Simulation summary

SevenNet-l3i5 (machine-learned potential) predicts that Ca2PtB (space group R3m) has a C44 of 5.72 GPa, a Poisson's ratio (Voigt–Reuss–Hill average) of 0.346, a v_L (polycrystal) of 3.416 km s⁻¹, a shear sound speed (polycrystalline) of 1.656 km s⁻¹ and a Debye temperature derived from elastic moduli of 193.7 K.
PET-OMAD-S (machine-learned potential) gives Mg₃Rh₂Cu (space group P4/mmm, No. 123) a C44 of 66.27 GPa, a Poisson's ratio (Voigt–Reuss–Hill average) of 0.276, a v_L (polycrystal) of 5.186 km s⁻¹, a shear sound speed (polycrystalline) of 2.884 km s⁻¹ and a Debye temperature derived from elastic moduli of 390.0 K.
PET-OMat-S (machine-learned potential) predicts that SrZn₃Al (space group I4mm, No. 107) has a C44 of 20.01 GPa, a Poisson's ratio (Voigt–Reuss–Hill average) of 0.336, a v_L (polycrystal) of 3.686 km s⁻¹, a shear sound speed (polycrystalline) of 1.833 km s⁻¹ and a Debye temperature derived from elastic moduli of 221.4 K.
MACE-MPA-0 (machine-learned potential) gives RhNi2Co3 (space group P4/mmm) a C44 of 146.7 GPa, a Poisson's ratio (Voigt–Reuss–Hill average) of 0.272, a v_L (polycrystal) of 6.248 km s⁻¹, a shear sound speed (polycrystalline) of 3.497 km s⁻¹ and a Debye temperature derived from elastic moduli of 511.7 K.